{"compound": "monoclinic Hf7TiC5", "space_group": "Cm, monoclinic", "method": "r2SCAN", "mean bond length at the Hf site for 3-fold coordination [angstrom]": 2.264, "mean bond length at the Ti site for 3-fold coordination [angstrom]": 2.177}
{"compound": "monoclinic Hf3Ta5C5", "space_group": "Cm, monoclinic", "method": "PBEsol", "mean bond length at the Hf site for 3-fold coordination [angstrom]": 2.249, "mean bond length at the Ta site for 3-fold coordination [angstrom]": 2.176}